Computed values

When the reaction N-H* + GaMe3 → N-GaMe2* + CH4 (first ligand exchange) on low-cristobalite SiO2(101) carrying 4.9 NH2 per 100 Å² (1.63 nm² cell) is calculated with r2SCAN+rVV10 (remark: the surface is metastable, as it has a lower form), the zero-point correction to the activation barrier (from the adsorbed state) is -0.13 eV, the zero-point correction to the transition-state energy (relative to the separated reactants) is -0.05 eV, the zero-point correction to the adsorption energy before reaction is 0.08 eV and the zero-point correction to the reaction energy (from the separated reactants to the separated products) is 0.03 eV.
We ran r2SCAN+rVV10 on rescaled PBEsol geometries on the (701) facet of Ni [Fm-3m] (unreconstructed, vicinal to (100)) (remark: not checked against measurements) and found that its work function is 4.8 eV. Measurements on Ni (Fm-3m) find a work function of 4.91 eV.